First-principles data

Q: What does PET-OMat-S (machine-learned potential) give for Ag6InSn (space group P4/mmm) (+3% biaxial strain in the (001) plane, other dimensions held)?
A: The energy difference ΔE with respect to the unstrained lattice is 14.63 meV atom⁻¹ and the mean in-plane stress (negative in compression) is 3.660 GPa.

Q: What does MS2 give for A-type Y2O3 (space group P-3m1) (+2% biaxial strain in the (11-20) plane)?
A: The energy difference ΔE with respect to the unstrained lattice is 6.314 meV atom⁻¹ and the mean in-plane stress (negative in compression) is 3.968 GPa.

Task: estimate the MEAM (force field) result for FeCoMnNi (space group Pmmm, orthorhombic) (+1% [100] uniaxial strain).
Answer: energy difference ΔE with respect to the unstrained lattice 0.466 meV atom⁻¹ and uniaxial stress (tension positive) 1.305 GPa

Task: estimate the PET-OMat-S (machine-learned potential) result for ordered Ga<sub>0.5</sub>Al<sub>0.5</sub>N (space group P3m1, trigonal) (biaxial ε<sub>∥</sub> = +1.2%, (0001) plane).
Answer: energy difference ΔE with respect to the unstrained lattice 4.154 meV atom⁻¹ and mean in-plane stress (negative in compression) 4.856 GPa

Task: estimate the PET-MAD-S 1.6 (machine-learned potential) result for Mg<sub>7</sub>PbSe<sub>6</sub>Te<sub>2</sub> (space group Amm2, orthorhombic) (-1.2% [001] uniaxial strain).
Answer: energy difference ΔE with respect to the unstrained lattice 0.273 meV atom⁻¹ and uniaxial stress (tension positive) -0.254 GPa

Task: estimate the BKS (force field) result for SiO2 (space group C2221) (+3% uniaxial strain along [001], other dimensions held).
Answer: energy difference ΔE with respect to the unstrained lattice 3.670 meV atom⁻¹ and uniaxial stress (tension positive) 2.561 GPa

Q: What does DFT (PBE) give for Zr<sub>2</sub>MnCoSe<sub>2</sub> (space group R3m, rhombohedral) ((0001)-plane biaxial strain: -3%, cell clamped out of plane)?
A: The energy difference ΔE with respect to the unstrained lattice is 32.62 meV atom⁻¹ and the mean in-plane stress (negative in compression) is -11.12 GPa.

Q: What does PBE+D3(BJ) give for SnPtS<sub>4</sub> (space group C2/m, monoclinic) ((001)-plane biaxial strain: +3%, cell clamped out of plane)?
A: The energy difference ΔE with respect to the unstrained lattice is 13.54 meV atom⁻¹ and the mean in-plane stress (negative in compression) is 3.380 GPa.

Q: What does GFN1-xTB (tight binding) give for a sheet of W2S3Se (+2% uniaxial strain along a shortest lattice vector)?
A: The energy difference ΔE with respect to the unstrained lattice is 3.932 meV atom⁻¹ and the uniaxial membrane stress (negative in compression) is 2.042 N/m.

Q: What does DFT (PBEsol) give for Cs<sub>2</sub>ZrI<sub>6</sub> (cesium zirconium iodide) (space group Fm-3m, cubic) (biaxial ε<sub>∥</sub> = +0.8%, (001) plane)?
A: The energy difference ΔE with respect to the unstrained lattice is 0.242 meV atom⁻¹ and the mean in-plane stress (negative in compression) is 0.118 GPa.

Task: estimate the DFT (PBEsol) result for Ba<sub>2</sub>TiPbO<sub>6</sub> (space group Amm2, orthorhombic) (sheared by +6.75% between the [001] and [010] axes).
Answer: energy difference ΔE with respect to the unstrained lattice 10.96 meV atom⁻¹ and shear stress 3.203 GPa

Q: What does PBE+D3(BJ) give for ordered Cd<sub>0.5</sub>Zn<sub>0.5</sub>S<sub>0.5</sub>Se<sub>0.5</sub> (space group P3m1, trigonal) (biaxial ε<sub>∥</sub> = -2.4%, (0001) plane)?
A: The energy difference ΔE with respect to the unstrained lattice is 9.397 meV atom⁻¹ and the mean in-plane stress (negative in compression) is -2.674 GPa.

Task: estimate the PBE+D3(BJ) result for ordered MoSSe<sub>0.5</sub>Te<sub>0.5</sub> (space group P3m1, trigonal) (biaxial ε<sub>∥</sub> = -1.5%, (0001) plane).
Answer: energy difference ΔE with respect to the unstrained lattice 6.829 meV atom⁻¹ and mean in-plane stress (negative in compression) -3.714 GPa

Q: What does DFT (PBEsol) give for rock-salt ScN (space group Fm-3m) (+3% biaxial strain in the (111) plane)?
A: The energy difference ΔE with respect to the unstrained lattice is 29.26 meV atom⁻¹ and the mean in-plane stress (negative in compression) is 13.16 GPa.

Task: estimate the SevenNet-0 (machine-learned potential) result for La<sub>2</sub>NiAl<sub>8</sub> (space group P4/mmm, tetragonal) (sheared by +3.38% between the [001] and [110] axes).
Answer: energy difference ΔE with respect to the unstrained lattice 9.778 meV atom⁻¹ and shear stress 1.025 GPa

Task: estimate the rigid-ion Morse (force field) result for MgZnO2 (space group P-4m2) (+2% biaxial strain in the (001) plane, other dimensions held).
Answer: energy difference ΔE with respect to the unstrained lattice 7.864 meV atom⁻¹ and mean in-plane stress (negative in compression) 5.059 GPa